Computed values

formula, symmetry, functional, arithmetic mean of the Voigt and Reuss shear moduli [GPa], E_Hill [GPa], VRH Poisson's ratio, polycrystalline longitudinal sound velocity [km s⁻¹], polycrystalline shear wave velocity [km s⁻¹]
Lu3CuO6, P-1, PBEsol, 71.99, 188.4, 0.308, 5.247, 2.763